compound & system & method & remark & result \\
\hline
substitutional Ni on the Al site at the Σ5(310)[001] symmetric tilt grain boundary of CsCl-type RuAl & 3.55 solutes per nm² of boundary & DFT (LDA) & the functionals differ on the solute's moment & m_Ni, magnetic moment of the Ni solute 0.00 Bohr magnetons \\
tetragonal BaTiO₃(001) thin film (space group P4mm) with platinum (001) top and bottom electrodes shorted together & 25 cation planes thick, ending in TiO2, fcc Pt strained to fit the film, abrupt single-domain model, planes counted from the interface that the polarization points away from & r²SCAN+rVV10 & not checked against measurements & plane-resolved DOS at E = EF in cation plane no. 13 0.0021 per eV per cation; plane-resolved DOS at E = EF in cation plane no. 14 6.9e-05 per eV per cation; plane-resolved DOS at E = EF in cation plane no. 15 0.0083 per eV per cation; plane-resolved DOS at E = EF in cation plane no. 16 0.00022 per eV per cation; plane-resolved DOS at E = EF in cation plane no. 17 0.025 per eV per cation; plane-resolved DOS at E = EF in cation plane no. 18 0.00056 per eV per cation \\